low-density non-crystalline InGaZnO4 (mass density 5.53 g/cm³), Zn atom (bonded to 4 O; to 3 O without the defect; 3.67 Å from the defect) at an O vacancy (charge +2; the missing O was bonded to 2 In, 1 Ga and 1 Zn; nearest metals Ga at 2.2 Å, In at 2.3 Å, In at 2.6 Å, Zn at 3.7 Å and Zn at 3.7 Å); LAK on r2SCAN geometries (remark: such values missed their lab check; a learned potential made the glass; includes a lasting rearrangement of the glass); ⁶⁷Zn NQCC (C_Q) -31.3 MHz